First-principles data

r2SCAN run on defect complex of C_O and H near the interface of amorphous Al₂O₃ on amorphous InGa₃Zn₂O₈, 1.8 Å deep in a-InGa₃Zn₂O₈, measured from interface 1 (remark: one site in one model; a metastable level in HSE06; the glass itself may hold the carrier; the passivant doesn't stay bonded at the defect; includes a wider rearrangement of the stack; an unsure charge correction; its depth differs with its charge; the same calculation in HSE06 missed its lab check) finished: E_t − E_v (+4/+3), a-InGa₃Zn₂O₈ = 1.20 eV
TASK run on complex of one oxygen vacancy and 2 fluorine atoms near the a-HfO₂/a-InGa₃Zn₂O₈ interface, 1.0 Å deep in a-HfO₂, measured from interface 1 (remark: one site in one model; one charge is only metastable; the glass itself may hold the carrier; involves a charge at which the stack's own anions bond to each other; the same calculation in HSE06 missed its lab check) finished: E_t − E_v (+2/0), a-InGa₃Zn₂O₈ = -0.10 eV